First-principles data

Within MACE-MPA-0 (machine-learned potential), ZnGa2SnN4 (Pmm2) is found to have a bulk modulus of 143 GPa.

Ti3MoRh (Cmcm, no. 63) was studied in PBEsol, where its bulk modulus equals 175 GPa.

Cu2TlAlS4 (I-4) was studied in MACE-MPA-0+D3(BJ) (machine-learned potential), where its bulk modulus equals 76 GPa.

Ca3Ag3AsP2 (P-6, no. 174) was studied in LDA, where its bulk modulus equals 83 GPa.

Within SevenNet-l3i5+D3(BJ) (machine-learned potential), BaSrPt (F-43m, no. 216) is found to have a bulk modulus of 32 GPa.

Within PET-OMat-S (machine-learned potential), Rh8In (I4/mmm, no. 139) is found to have a bulk modulus of 213 GPa.

Within PET-OMAD-S (machine-learned potential), Ti5AlSb2 (I4/mcm, no. 140) is found to have a bulk modulus of 116 GPa.

Within PBEsol, Fe2Co2Pd4AsP3 (Fmm2, no. 42) is found to have a bulk modulus of 203 GPa.

Within MACE-MPA-0 (machine-learned potential), GdCuIn (P-62m, no. 189) is found to have a bulk modulus of 70 GPa.

PtIn4 (P4/nbm) was studied in PET-OMat-S (machine-learned potential), where its bulk modulus equals 53 GPa.

In6Se3S5 (Cm) was studied in r²SCAN, where its bulk modulus equals 54 GPa.

Within r²SCAN, SrAuZn (Pnma, no. 62) is found to have a bulk modulus of 51 GPa.